Simulation summary

At the DFT-PBE level, the (100) surface of monoclinic Ge2 Ni1 Ru1 (space group P2₁) (4.7-Å-thick slab) shows an E_vac − EF of 4.58 eV.
At the DFT (LDA) level, the (010) surface of monoclinic C1 N1 Nb1 W1 (space group Cm) (5.8-Å-thick slab) shows an E_vac − EF of 4.51 eV.
At the DFT-PBEsol level, the (112̄0) surface of beta-MoB₂ (space group R3̄m) (6.0-Å-thick slab) shows an E_vac − EF of 4.79 eV.
According to DFT-PBE, a (110) film of Au1 Pt1 (slab thickness ca. 12 Å, Miller indices {100} in the underlying cubic lattice, Pd substitution at the outermost Au positions) has an E_vac − EF of 5.35 eV.
According to DFT-PBEsol, the (001) surface of monoclinic Co2 Ir1 (space group C2/c) (10.4-Å-thick slab) has an E_vac − EF of 5.28 eV.
At the WC level, a sheet of HgSiCSe (under +1.5% of biaxial strain in its plane) shows an E_vac − EF of 4.34 eV.
At the DFT-PBE level, the (110) surface of orthorhombic Co1 Mn1 Ni1 Pd1 (space group Pmm2) (8.5-Å-thick slab) shows an E_vac − EF of 4.50 eV.
According to DFT-PBEsol, the (001) surface of anatase-type IrO₂ (7.2-Å-thick slab) has an E_vac − EF of 5.02 eV.
According to DFT-r2SCAN, the (112̄0) surface of rhombohedral C2 Hf1 Ta1 (space group R3̄m) (6.4-Å-thick slab) has an E_vac − EF of 3.69 eV.
At the DFT-PBE level, the (101) surface of tetragonal Cu1 O1 (space group P4₂/mmc) (7.7-Å-thick slab) shows an E_vac − EF of 5.40 eV. Experiment gives Cu1 O1 (tenorite, C2/c) a work function of 5.3 eV.
According to rev-vdW-DF2, a (110) film of Pb1 S2 Sn1 (slab thickness ca. 12 Å, Miller indices {100} in the underlying cubic lattice, Cd substitution at the outermost Pb positions) has an E_vac − EF of 4.58 eV.
At the r2SCAN+rVV10 level, the (101̄0) surface of hexagonal Mo1 P1 Ru1 (space group P6̄2m) (21.0-Å-thick slab) shows an E_vac − EF of 4.12 eV.